Within PBEsol on HSE06 geometries, a complex of a substitutional arsenic atom and a substitutional zinc atom in diamond cubic elemental silicon (charge +1, spin 1, about C3v symmetry, nucleus: Si with 3 Si at 2.33 to 2.35 Å and 1 Zn at 2.44 Å, 2.44 Å from the atom with the most spin, mean of 3 alike) (remark: the ground state is unsure; probably depends on the cell's size) is found to have a ∫(ρ↑ − ρ↓) dV over the atom's Voronoi cell of 0.134 electrons. Within PBEsol on HSE06 geometries, a native germanium interstitial in zinc-blende Si0.5Ge0.5 (an ordered alloy, charge +1, spin 1/2, about Cs symmetry, nucleus: Si with 2 Si at 2.44 Å and 4 Ge at 2.47 to 2.62 Å, part of the defect and with the most spin) (remark: this charge is never the stable one) is found to have a ∫(ρ↑ − ρ↓) dV over the atom's Voronoi cell of 0.227 electrons. Within r2SCAN on HSE06 geometries, a vacancy of Si next to interstitial O in 4H-SiC [P63mc] (4H polytype, charge -1, spin 1/2, on the hexagonal site of Si, about Cs symmetry, nucleus: C with 3 Si at 1.79 Å, 3.45 Å from the atom with the most spin) is found to have a ∫(ρ↑ − ρ↓) dV over the atom's Voronoi cell of 0.091 electrons. Within DD-PBE0 on HSE06 geometries, oxygen-site carbon in quartz (silicon(IV) oxide) [P3221] (charge -1, spin 1/2, about C1 symmetry, nucleus: Si with 3 O at 1.65 to 1.66 Å and 1 C at 1.74 Å, 1.74 Å from the atom with the most spin) is found to have a ∫(ρ↑ − ρ↓) dV over the atom's Voronoi cell of 0.041 electrons. Cr on Si's site in beta-Si3N4 [P63/m] (charge -1, spin 3/2, about Cs symmetry, nucleus: Cr with 4 N at 1.89 to 1.91 Å, part of the defect and with the most spin) was studied in DD-PBE0 on HSE06 geometries, where its ∫(ρ↑ − ρ↓) dV over the atom's Voronoi cell equals 2.716 electrons. Within PBEsol on HSE06 geometries, a complex of oxygen-site fluorine and a fluorine interstitial in monoclinic hafnium(IV) oxide (charge -1, spin 1/2, on the O site with 3 Hf at a mean 2.08 Å, about C1 symmetry, nucleus: Hf with 7 O at 2.04 to 2.21 Å, 4.06 Å from the atom with the most spin) is found to have a ∫(ρ↑ − ρ↓) dV over the atom's Voronoi cell of 0.023 electrons. Within r2SCAN on HSE06 geometries, a vacancy of In in zinc-blende InP [F-43m] (charge -1, spin 1, about C2v symmetry, nucleus: P with 3 In at 2.56 Å, with the most spin, mean of 2 alike) (remark: a lower, rearranged state exists; the ground state is unsure) is found to have a ∫(ρ↑ − ρ↓) dV over the atom's Voronoi cell of 0.699 electrons.